DFT results

surface-bound CH2C(CH)N on (10-11)-oriented hexagonal MoSi2 with silicon termination | rev-vdW-DF2 | shortest adsorbate-to-substrate C–Si bond distance 1.86 Å | shortest adsorbate-to-substrate C–Mo bond distance 2.41 Å | shortest adsorbate-to-substrate N–Si bond distance 1.77 Å | shortest adsorbate-to-substrate N–Mo bond distance 2.18 Å | longest C–H bond in the adsorbed species 1.10 Å | d_max(C-C) within the adsorbate 1.53 Å
CCHC/C54-TiSi2(131) (Si/Ti-terminated, axis convention a < b < c) | rev-vdW-DF2 | shortest adsorbate-to-substrate C–Si bond distance 1.88 Å | shortest adsorbate-to-substrate C–Ti bond distance 2.11 Å | d_max(C-C) within the adsorbate 1.44 Å | C-H bond length of the adsorbed species 1.10 Å
CH3CH(CH3)NHCCH on the mixed cobalt/silicon-terminated CoSi (100) surface | rev-vdW-DF2 | shortest adsorbate-to-substrate C–Si bond distance 1.89 Å | shortest adsorbate-to-substrate C–Co bond distance 1.83 Å | d_max(C-C) within the adsorbate 1.53 Å | longest C–N bond in the adsorbed species 1.48 Å
CO adsorbed on Si-terminated NiSi2(111) | rev-vdW-DF2 | shortest adsorbate-to-substrate C–Si bond distance 1.85 Å | C-O bond length of the adsorbed species 1.15 Å